DFT results

With HSE06 on r²SCAN geometries, we obtain for a Zn atom (bonded to 5 O; 3.73 Å from the defect) at an O vacancy (charge 0; the missing O was bonded to 1 In and 2 Ga; nearest metals Ga at 1.7 Å, In at 2.0 Å, Ga at 2.1 Å, Ga at 3.0 Å and Zn at 3.3 Å) in a-InGaZnO4 obtained at a quenching rate of 270 K ps⁻¹ (remark: such values missed their lab check; a learned potential made the glass) a ⁶⁷Zn quadrupole coupling constant (C_Q) of 26.8 MHz.